interstitial H near the interface of HfO2/SiO2 on Si(110), 2.7 Å into the amorphous SiO2 from interface 3, the second interface of SiO2 with HfO2, bonded to 1 O at charge +1, bonded to 2 Hf at charge -1, Fermi level at the VBM of Si, against H2 molecules by DFT-HSE06 (remark: one site in one model; its depth differs with its charge; not checked against measurements) -> ΔH_f (q = +1) -1.16 eV, ΔH_f (q = -1) 0.78 eV